When Hf3NiGe2 in Pnma is calculated with PBEsol, the V/N is 17.3 Å^3/atom. When BaCu2Ga5 in Immm is calculated with PBEsol, the V/N is 18.3 Å^3/atom.